{"formula": "(As₀.₃₆₆₅Sb₀.₆₃₃₅)₂Te₃", "sg": "R3̄m", "case": "randomly substituted solid solution", "xc": "r²SCAN+rVV10", "formation energy from the elements [eV/atom]": -0.07}
{"formula": "rock-salt ErP", "xc": "DFT-r2SCAN", "formation energy from the elements [eV/atom]": -1.87}
{"formula": "ZnSn₀.₇₅Ge₀.₂₅As₂", "sg": "I4̄2d", "case": "randomly substituted solid solution", "xc": "r²SCAN+rVV10", "formation energy from the elements [eV/atom]": -0.23}
{"formula": "Pd13Te3", "sg": "Fd-3m", "xc": "DFT-r2SCAN", "formation energy from the elements [eV/atom]": -0.22}